- isolated H adatom on Rh(100): DFT-PBEsol (remark: not checked against measurements) energy change on adsorbing an isolated atom on the surface (negative if bound) -3.025 eV
- isolated B adatom on Ru(10-10): r2SCAN+rVV10 (remark: not checked against measurements; the slab's magnetism may be an artefact) energy change on adsorbing an isolated atom on the surface (negative if bound) -6.666 eV